Calculated properties

rhombohedral RuKO3 [R-3] was studied in DFT (r2SCAN), where its net magnetic moment equals 0.60 μB per atom.

Within r2SCAN+rVV10, orthorhombic SnZrF8 [Cmmm] is found to have a density of 4.67 g/cm³, an energy above competing phases of 66 meV/atom and a cohesive energy of 4.97 eV/atom.

Within DFT (r2SCAN), cubic RhNiSc2 [Fm-3m] is found to have a density of 6.47 g/cm³, an energy above competing phases of 20 meV/atom, a cohesive energy of 5.29 eV/atom and a states at Fermi level of 0.61 per eV per atom.

Li2Sb2O5 [C2] was studied in the learned potential PET-MAD, at its own relaxed structure and not DFT's, where its volume, as a learned potential alone relaxes it equals 12.77 Å³ per atom, its formation energy, as a learned potential alone relaxes it equals -1.696 eV per atom and its energy above rivals, as a learned potential alone relaxes it equals 103 meV per atom.

Within r2SCAN+rVV10, hexagonal LaBa2N2 [P6_3/mmc] (remark: the magnetic order is undecided) is found to have a net magnetic moment of 0.05 μB per atom.

Within r2SCAN+U, with Eu²⁺ and U = 5 eV, orthorhombic EuBa2O3 [Cmcm] is found to have a position of the lowest empty 4f level by r2SCAN+U of 12.0 eV and a position of the highest filled 4f level by r2SCAN+U of 1.5 eV.

cubic Sc2HgSe4 [Fd-3m] was studied in r2SCAN+rVV10, where its volume equals 25.4 Å³ per atom.

Within DFT-PBE, cubic CdTe (cadmium telluride) [Fm-3m] is found to have a formation energy of -0.37 eV per atom. In experiments on CdTe (F-43m), the formation enthalpy is -99.6 kJ/mol, or -0.516 eV/atom (298 K).

Within r2SCAN+rVV10, Li3Ni2Mn3O8 [C2/m] is found to have a theoretical least direct gap of 0.39 eV.

B1 cesium fluoride was studied in DFT (r2SCAN), where its density equals 4.65 g/cm³, its energy above competing phases equals -352 meV/atom and its cohesive energy equals 3.64 eV/atom. When it is measured, the density is 4.65 g/cm³ and the cohesive energy is 711 kJ/mol (heats of formation).

Within DFT (r2SCAN), LaIrSi-type PtBaAs is found to have a volume of 25.8 Å³ per atom.

Within DFT-PBE, Y2In [P63/mmc] is found to have a largest atomic moment of 0.16 μB, a magnetisation of 0.06 T, a size of the spin polarisation at Fermi level of 38 % and a lead of parallel spins over the best other order of 2.1 meV per magnetic atom.

Within r2SCAN+U fit to orders, rhombohedral MnO (manganese(II) oxide) [R-3m] (transition: Néel) is found to have a Curie-Weiss temperature by the fit to orders of -513 K, a magnon bandwidth by the fit to orders of 35 meV and a magnon speed by the fit to orders of 13.1 km/s. When MnO (fcc, Fm-3m) is measured, the Curie-Weiss temperature is -610 K.

Within DFT-PBE, cubic NiCa3O4 [Pm-3m] is found to have a formation energy of -2.28 eV per atom.

Within DFT (r2SCAN), tetragonal Li2MoO4 (lithium molybdate) [I-4] is found to have a net magnetic moment of 0.00 μB per atom.

Within DFT (r2SCAN), orthorhombic Be2CoW2 [Immm] is found to have a volume of 11.1 Å³ per atom.